Simulation summary

Task: estimate the DD-PBE0 on HSE06 geometries result for substitutional Ta on the Si site in 4H-silicon carbide (P6_3mc, hexagonal) (4H polytype, charge -1, spin 1, on the quasi-cubic site of Si, about C3v symmetry, nucleus: C with 4 Si at 1.88 Å, 4.22 Å from the atom with the most spin, mean of 6 alike).
Answer: carbon-13 contact hyperfine coupling 8.45 MHz, anisotropic ¹³C HFC A_aniso (A∥ = A_iso + 2A_aniso) 0.48 MHz and net spin within the atom's Voronoi cell 0.012 electrons

Q: What does r2SCAN on HSE06 geometries give for substitutional Mo in carbon (Fd-3m, cubic) (charge 0, spin 1, about Td symmetry, nucleus: C with 3 C at 1.50 Å and 1 Mo at 1.86 Å, 1.86 Å from the atom with the most spin, mean of 4 alike) (remark: in a test radical the isotropic part was over 25% off the all-electron value)?
A: The carbon-13 contact hyperfine coupling is -12.2 MHz and the anisotropic ¹³C HFC A_aniso (A∥ = A_iso + 2A_aniso) is 0.40 MHz.